Computed values

At the r²SCAN level, PbCd3S4 [No. 221] (remark: doubtful: the cell and its end members may not have kept one structure) shows an energy of mixing from PbS and CdS in the Fm-3m structure of 64.20 meV/atom.